Simulation summary

According to r2SCAN, a substitutional P impurity at the N site in titanium mononitride (1 out of 16) has an electronic DOS in a window of about ±0.4 eV centered on the Fermi energy of 0.415 states/eV per atom.
According to RPBE, a neutral Sn antisite on the Hf site (4-fold site) in Hf2SnSiO8 (I-4m2) (48-atom supercell, referenced to the pure elements) (remark: doubtful: it includes the strain energy of another functional's geometry) has an energy of formation of 6.21 eV.